Simulation summary

compound & symmetry & functional & remark & minimum optical phonon frequency ω_min at the Γ point (imaginary modes negative) [cm^-1] \\
\hline
hexagonal Ni6PtCo & P-6m2, no. 187 & PBEsol & - & 114.9 \\
tetragonal Pd6CuCr & P4/mmm, no. 123 & PBEsol & not the ground state & 64.13 \\
orthorhombic Al3Rh5 & Cmmm, no. 65 & MACE-MPA-0 (machine-learned potential) & - & -30.22 \\
cubic Rh7Ir & Fm-3m, no. 225 & PET-MAD-S 1.6 (machine-learned potential) & - & 113.2 \\
La2Ru2SnSi & P4mm & PET-OMat-S (machine-learned potential) & - & 78.54 \\
Y2Ga3 & Cmcm & PET-OMat-S (machine-learned potential) & - & 46.20 \\
monoclinic C12H9NOS2 & P2_1/c, no. 14 & HSE06+D3(BJ) & doubtful: the cell isn't fully relaxed & 19.25 \\
SnIn4Se7 & P-3m1 & r2SCAN+rVV10 & - & -61.98 \\
trigonal Mn6SSe4Te & P3m1, no. 156 & MACE-MPA-0 (machine-learned potential) & - & 25.44 \\
hexagonal Cd3Au2Y3 & P-62m, no. 189 & PET-OMat-S (machine-learned potential) & - & 50.69 \\
monoclinic Pt2SnSeS2 & C2/m, no. 12 & PBEsol & - & 64.60 \\
orthorhombic Pd2SrB2 & Fddd, no. 70 & PET-OMat-S (machine-learned potential) & - & 64.72 \\
triclinic C12H12N2Po2 & P-1, no. 2 & rVV10 & - & 43.40 \\
trigonal ordered Zn0.25Cd0.75S0.25Te0.75 & P3m1, no. 156 & PET-OMat-S (machine-learned potential) & - & 25.57 \\
Ba3Au2P4 & C2/m & PET-OMat-S (machine-learned potential) & - & 37.84 \\
trigonal Ta2SrPb3O9 & P-3m1, no. 164 & SevenNet-l3i5 (machine-learned potential) & - & -149.4 \\
tetragonal AlFe2Ta & P4/mmm, no. 123 & PET-OMat-S (machine-learned potential) & - & 145.1 \\
trigonal NiCuRu4 & P3m1, no. 156 & PET-OMat-S (machine-learned potential) & - & 68.33 \\
monoclinic Cd3SbCl3 & Pm, no. 6 & PET-OMat-S (machine-learned potential) & - & 24.86 \\
TiAgNiGa & F-43m & PBEsol & - & 113.9 \\
tetragonal MoTi3C4 & I4/mmm, no. 139 & PBEsol & - & 232.3 \\
triclinic Sn6AgPd & P-1, no. 2 & PET-OMat-S (machine-learned potential) & - & 33.74 \\
trigonal Al3Co4Ni2 & P-3m1, no. 164 & SevenNet-l3i5 (machine-learned potential) & - & 28.93 \\
rhombohedral Ga2InB2P5 & R3m, no. 160 & MACE-MPA-0 (machine-learned potential) & - & 47.54 \\